DFT results

formula & symmetry & theory & result \\
\hline
NaIrS$_{2}$ & R3m, rhombohedral & DFT (PBEsol) & heat of formation -0.73 eV atom⁻¹ \\
ordered Mg$_{0.25}$Cd$_{0.25}$Zn$_{0.5}$S & R3m, rhombohedral & mBJ & electron effective mass m* 0.30 m0 \\